Computed values

Task: estimate the PBEsol result for TaSi [Cmmm].
Answer: cell volume per atom 15.4 Å^3/atom

Task: estimate the SevenNet-l3i5+D3(BJ) (machine-learned potential) result for ScIn2AlO6 [R3] (remark: without LO-TO splitting).
Answer: highest Γ-point phonon frequency 652 cm⁻¹

Task: estimate the HSE06@PBE result for beta-Zn2P2O7 [C2/m].
Answer: calculated band gap 5.60 eV

Q: What does SCAN give for Nb2Mo2CO3 [P3m1]?
A: The density of states N(E) averaged over approximately EF ± 0.2 eV is 0.493 states/eV per atom.

Q: What does PBEsol give for a sheet of TaS2 (+0.75% biaxial strain in its plane)?
A: The density of states N(E) averaged over approximately EF ± 0.2 eV is 0.499 states/eV per atom, the elastic strain energy is 1.275 meV per atom and the mean normal membrane stress (tension positive) is 0.915 N/m.

Q: What does PBE give for YScGa2N4 [Cm] (at 9 GPa) (remark: doubtful)?
A: The average electron effective mass is 0.40 m0.

Q: What does r2SCAN give for CdGa2Bi2 [Cmmm] (keeping the CdAl2Bi2 lattice)?
A: The mean nearest-neighbour distance is 2.880 Å and the average distance from the Ga site to its 8 nearest neighbors is 3.064 Å.

Task: estimate the PBEsol result for Cs3Cl2Br [Immm] (-3.6% strain along the [100] axis, no transverse cell relaxation).
Answer: average electron effective mass 0.38 m0